DFT results

* Al4Se3S (P3m1), +3% isotropic strain within the (0001) plane: PET-OMAD-S+D3(BJ) (machine-learned potential) volume 23.5 Å³ per atom
* KVOS (Pmm2): DFT (r2SCAN) density of states within about 0.2 eV of the Fermi level 0.262 states/eV per atom, mean Fermi velocity 3.048 10⁵ m/s, spin polarisation near the Fermi level 100 %, largest spin moment on one atom 1.880 μB
* Sc3InN4 (P4/mmm): DFT (r2SCAN) volume 11.7 Å³ per atom
* KCdF3 (Pm-3m), same cell size and shape as KZnF3: PBEsol+D3(BJ) lowest optical phonon at the zone centre (negative if imaginary) -159.3 cm⁻¹, mean electronic relative permittivity 2.490, long-wavelength refractive index (mean over directions) 1.578, birefringence (extraordinary less ordinary index) 0.000; vs experimental value: unstrained KCdF3 (Pnma): refractive index 1.46 (at 589 nm)
* cubic AlP: SevenNet-l3i5 (machine-learned potential) bulk modulus 86 GPa; vs experimental value: bulk modulus 95 GPa
* Ba4HfO6 (R-3c), uniaxially strained by +1% along [0001]: DFT-PBEsol energy relative to the unstrained cell 0.900 meV/atom, uniaxial stress, positive in tension 1.712 GPa
* AlBa2NbO6 (P4/mmm): DFT (r2SCAN) formation energy -3.17 eV per atom
* SnReS2Se2 (P3m1): SevenNet-0 (machine-learned potential) (remark: doubtful: it includes the strain energy of another functional's geometry) formation energy -0.24 eV per atom